Computed values

| compound | symmetry | functional | remark | result |
|---|---|---|---|---|
| MgZnO2 | Cm | SCAN | doubtful: it includes the strain energy of another functional's geometry | enthalpy of formation -2.31 eV/atom |
| Fe2Co3Au3 | Pmmm | PBE | - | DOS near E_F (about ±0.2 eV) 0.844 states/eV per atom; spin polarization P close to the Fermi level -66.01 %; largest on-site spin moment 3.024 μB |